With HSE06 on r2SCAN geometries, we obtain for an O atom (bonded to 1 In, 1 Ga and 1 Zn at 1.85 to 2.08 Å) in amorphous InGaZnO4 of low density (5.24 g/cm³) (defect-free, quenched sample 4) (remark: such values missed their lab check; a learned potential made the glass) a quadrupole coupling C_Q of ¹⁷O of 5.70 MHz.